Calculated properties

PBEsol ΔSCF on r2SCAN+rVV10 geometries run on hydroxyl-covered m-HfO₂(1̄11) with terminal OH at 2.3/nm², bridging OH at 2.3/nm² and H₂O at 2.3/nm², Sn atom (in C6H18N3Sn; bonded to 3 N, and to 3 O of the surface) of the adsorbed product of the step O-H* + Sn(NMe2)4 → O-Sn(NMe2)3* + HNMe2, surface coverage 0.76 nm⁻² (remark: its lab check passed, but had no case like this; its calibration, in a metal, may not carry over; the product may have lower forms) finished: E_B(Sn 3d5/2) (adsorbate-free surface E_vac = 0, calibrated to one experimental line) = 490.83 eV